Computed values

Crystal  Space group  Case  Functional  Remark  Result
trigonal Al3Ga3Sb5P  P3m1, no. 156  -  PBEsol  doubtful: it includes the strain energy of another functional's geometry  formation energy -0.12 eV per atom
rhombohedral LiBSe2  R3m, no. 160  -  PBE  -  lowest optical phonon at the zone centre (negative if imaginary) 63.50 cm⁻¹
orthorhombic PbK2O3  Cmcm, no. 63  -  MACE-MPA-0 (machine-learned potential)  without LO-TO splitting  highest zone-center phonon 572 cm⁻¹
hexagonal VTa2N3  P-6, no. 174  -0.75% biaxial strain in the (0001) plane  PBE  -  volume 10.7 Å³ per atom